First-principles data

r2SCAN meta-GGA predicts that Cs4BeAs2 (R-3m) has an electron band mass of 0.33 mₑ.
rVV10 predicts that ordered Sb2S0.5Se1.5Te (R3m) (remark: doubtful: the gap is so narrow that the bands may be inverted) has an electron band mass of 0.39 mₑ.
r2SCAN meta-GGA predicts that ScGe2TaO6 (Amm2) has an electron band mass of 0.57 mₑ.
r2SCAN meta-GGA gives Be3Zn3S2Se4 (Cm) an electron band mass of 0.24 mₑ.
mBJ predicts that BeCdSi2P4 (I-4) (remark: doubtful) has an electron band mass of 0.38 mₑ.
TASK predicts that PtF2Br2 (Cmmm) has an electron band mass of 0.77 mₑ.
r2SCAN meta-GGA gives TlIn4I4Br (Immm) (remark: doubtful) an electron band mass of 0.29 mₑ.
DFT-LDA gives Ba2SrS3 (P-3m1) an electron band mass of 0.43 mₑ.
r2SCAN meta-GGA gives BeCd2S2Se (I-4m2) an electron band mass of 0.19 mₑ.
r²SCAN-L predicts that Mg2CdTeO6 (R3) has an electron band mass of 0.35 mₑ.
GGA-PBEsol predicts that Rb3InI4 (Cmmm) has an electron band mass of 0.49 mₑ.
GGA-PBEsol gives ordered LaGaTe1.5Se0.5 (Pm) an electron band mass of 0.52 mₑ.
HSE06+D3(BJ) gives Y3ScS6 (Cm) (remark: doubtful) an electron band mass of 0.49 mₑ.
r²SCAN+rVV10 predicts that Cs2NiPdCoS4 (C2/m) has an electron band mass of 1.03 mₑ.
mBJ gives ScInAl2N4 (P2/m) (remark: doubtful) an electron band mass of 0.73 mₑ.
HSE06 hybrid DFT gives Cs2NaNbSe4 (I-42m) an electron band mass of 0.79 mₑ.
DFT-LDA gives In2Al5As7 (R3m) an electron band mass of 0.06 mₑ.
DFT-LDA predicts that ScAl5N6 (P31m) has an electron band mass of 0.94 mₑ.
TPSS predicts that MgAlPSe (R3m) has an electron band mass of 0.38 mₑ.
r2SCAN meta-GGA gives ordered MgYCuAs1.5P0.5 (Cm) (remark: doubtful) an electron band mass of 0.52 mₑ.
r²SCAN+D3(BJ) predicts that Fr3LaF6 (I4/m) has an electron band mass of 0.42 mₑ.
WC predicts that Cs3NbSeTe3 (R3m) has an electron band mass of 1.03 mₑ.
HSE06+D3(BJ) gives InS3 (P1) an electron band mass of 0.39 mₑ.
WC predicts that Sn3NO4F3 (R3) (remark: doubtful) has an electron band mass of 2.22 mₑ.